Calculations on Ba2HgAsSb [P21/m] with GGA-PBEsol yield an average volume per atom of 35.3 Å^3/atom. With HSE, we obtain for a neutral La vacancy in La2CoCrO6 [R-3] (40-atom cell, from the pure elements) (remark: doubtful: it includes the strain energy of another functional's geometry) an E_form of 11.41 eV. With OFR2, we obtain for Zr2Ge [P-62m] an average DOS within approximately ±0.4 eV of the Fermi level of 0.701 states/eV per atom. With optPBE-vdW, we obtain for a neutral missing O atom (site 2 of 4) in SrCaU2O8 [P2/m] (24-atom cell, from the pure elements) (remark: doubtful: it includes the strain energy of another functional's geometry) an E_form of 2.79 eV. With r²SCAN, we obtain for the Cu5Zn6 (001) surface [Immm] (11.3 Å film) an E_vac − E_F of 4.60 eV. With HSE, we obtain for Te-site I (site 3 of 5) in Pb4Sn2STe5 [P3m1] (1 in 20) (remark: doubtful: it includes the strain energy of another functional's geometry) an energy of substitution of 0.36 eV. With HSE12s, we obtain for the TiSi (010) surface [Cmcm] (4.7 Å film) a computed energy band gap of 0.00 eV. Experiment gives bulk TiSi (Pnma) a band gap of 0 eV (metallic, no gap). Calculations on the (001) surface of Na4UO5 [I4/m] (4.6 Å film) with TASK yield a computed energy band gap of 2.76 eV.